First-principles data

a bilayer of boron phosphide on MoSSe (Se-Mo-S from the bottom) with its upper layer shifted 5/6 of the cell's long diagonal from AbA Ab stacking (sites lettered from the bottom, anions in capitals, strained to a common lattice, AbA Bc is at 1/3) was studied in r2SCAN+rVV10 (remark: not checked against measurements), where its energy relative to AbA Bc stacking equals 37.28 meV per unit cell, its interlayer spacing between the facing atomic planes equals 3.621 Å and its electrostatic potential step (vacuum above minus below) equals -592.8 mV.

a bilayer of boron phosphide on WSSe (S-W-Se from the bottom) in AbA Ab stacking (stacking sequence read from the bottom up, capital letters denote anions, lattice-matched by strain) was studied in r2SCAN+rVV10 (remark: not checked against measurements), where its energy relative to AbA Bc stacking equals 46.94 meV per unit cell, its interlayer spacing between the facing atomic planes equals 3.815 Å and its electrostatic potential step (vacuum above minus below) equals 765.5 mV.